Calculations on interstitial Be at the Lomer edge dislocation in silicon (Si) in Fd-3m, cubic (Burgers vector 1/2⟨110⟩, line along ⟨110⟩, glide plane (001), core structure: 5/7 ring, one defect per 15.4 Å of line) with r²SCAN (remark: the crystal between the cell's cores is strongly sheared) yield a distance between Be and its closest neighboring atom at the core, charge 0 of 2.06 Å, a Loewdin partial charge of the beryllium atom at the dislocation core, for overall defect charge 0 of 1.22 e, a distance from the dislocation core center to the most stable site, q = 0 of 2.4 Å and a Voronoi excess volume, before segregation, of its most favourable core site at charge 0 of 9.9 %.